Q: What does HSE06 hybrid DFT give for Al3NPAs [Imm2] (-1% biaxial strain in the (001) plane)?
A: The theoretical direct gap E$_g$,dir is 1.062 eV.

Task: estimate the r2SCAN meta-GGA result for MoNiRu [P-6m2].
Answer: atomic volume 13.4 Å³ per atom

Task: estimate the MS-B86bl result for TiRhPtAu [Pmmm] (on the lattice of ZrRhPtAu).
Answer: Fermi velocity averaged over the Fermi surface 2.876 10⁵ m/s

Q: What does r2SCAN meta-GGA give for ordered RbAu$_3$Se$_{1.5}$S$_{0.5}$ [Cm]?
A: The frequency of the lowest Γ-point optical mode (negative values denote imaginary frequencies) is 19.54 1/cm, the mean electronic dielectric constant ε$_∞$ is 5.787 and the orientationally averaged refractive index in the long-wavelength limit is 2.406.

Task: estimate the HSE06 hybrid DFT result for Au$_2$BaSn$_2$ [I4/mmm] ([110]–[001] shear strain: +4.5%) (remark: without LO-TO splitting).
Answer: highest Γ-point phonon frequency 135 1/cm

Q: What does DD-RSH-CAM give for BiBrCaS$_2$ [C2/m]?
A: The theoretical energy band gap is 3.10 eV.

Q: What does MACE-MPA-0 (machine-learned potential) give for PPt$_5$Si [P4/mmm]?
A: The VRH shear modulus G is 48.01 GPa, the Hill Young's modulus E$_H$ is 134.7 GPa, the c$_{11}$ is 277.8 GPa, the c$_{12}$ is 224.0 GPa, the c$_{13}$ is 182.3 GPa and the c$_{33}$ is 339.4 GPa.

Task: estimate the vdW-DF-cx result for LiBa2AgP2 [P-6m2].
Answer: atomic volume 25.5 Å³ per atom